{"compound": "InGaZnO4 in the amorphous state", "system": "O atom (bonded to 1 In, 1 Ga and 2 Zn; 2.74 Å from the defect) at interstitial H (charge -1; as H on metal; nearest metals Ga at 1.7 Å, Zn at 1.7 Å, Zn at 2.7 Å, Ga at 3.3 Å and Ga at 3.3 Å)", "method": "LAK on r2SCAN geometries", "remark": "such values missed their lab check; a learned potential made the glass; usually not the lowest form at this charge; includes a lasting rearrangement of the glass", "¹⁷O quadrupole coupling constant (C_Q) [MHz]": 1.14}
{"compound": "AlAs", "system": "manganese interstitial defect", "method": "DD-RSH-CAM", "remark": "this charge state isn't settled", "d_min(Mn–As), q = +2 [Å]": 2.53, "d_min(Mn–As), q = +1 [Å]": 2.52, "d_min(Mn–As), q = 0 [Å]": 2.54}
{"compound": "a-InGaZnO (In:Ga:Zn = 4:1:1)", "system": "O atom (bonded to 4 In; 3.66 Å from the defect) at an O vacancy holding one H (charge -1; as H on metal; the missing O was bonded to 4 In; nearest metals In at 1.9 Å, In at 1.9 Å, In at 2.2 Å, In at 2.7 Å and In at 3.9 Å)", "method": "r2SCAN", "remark": "not checked against measurements; a learned potential made the glass; it may ionize in a larger cell; metals trap two of the electrons, and in HSE06 such forms are almost never as stable as charge +1; without the cell's charged background, about 0.2 eV higher per unit of positive charge; with the core hole its sign may differ", "initial-state O 1s core-level binding energy shift relative to the O average in the defect-free film [eV]": -0.06, "ΔEB(O 1s, initial state) with respect to the same site in the defect-free cell [eV]": -0.21}
{"compound": "nitrogen ad-atom on a free-standing GaS sheet one layer thick", "method": "r2SCAN+rVV10 + spin-orbit coupling", "remark": "the same atoms are lower as another defect; such values missed their lab check", "(+1/0) defect level above the top of the valence band [eV]": 0.04, "(+1/0) defect level below the bottom of the conduction band [eV]": 2.76, "Fermi-level position of the +1/0 charge-state transition, with the vacuum level as zero [eV]": -6.45, "(0/-1) defect level above the top of the valence band [eV]": 1.86, "(0/-1) defect level below the bottom of the conduction band [eV]": 0.94, "Fermi-level position of the 0/-1 charge-state transition, with the vacuum level as zero [eV]": -4.63}